Calculated properties

Calculations on gaseous GaHEt (name: ethylhydridogallium) with binary-encounter-Bethe (BEB) theory on G0W0 levels//ωB97X-D3(BJ) (remark: not checked against measurements) yield a total electron impact ionisation cross-section at 8 eV of 0.0994 Å², a total electron impact ionisation cross-section at 10 eV of 0.454 Å², a total electron impact ionisation cross-section at 12 eV of 0.998 Å², a total electron impact ionisation cross-section at 15 eV of 2.13 Å², a total electron impact ionisation cross-section at 20 eV of 4.47 Å² and a total electron impact ionisation cross-section at 30 eV of 7.54 Å².

Calculations on gaseous Ni(PH3) (name: (phosphine)nickel) with binary-encounter-Bethe (BEB) theory on G0W0 levels//ωB97X-D3(BJ) (remark: not checked against measurements) yield a total electron impact ionisation cross-section at 8 eV of 0.732 Å², a total electron impact ionisation cross-section at 10 eV of 1.58 Å², a total electron impact ionisation cross-section at 12 eV of 2.35 Å², a total electron impact ionisation cross-section at 15 eV of 3.68 Å², a total electron impact ionisation cross-section at 20 eV of 5.84 Å² and a total electron impact ionisation cross-section at 30 eV of 8.69 Å².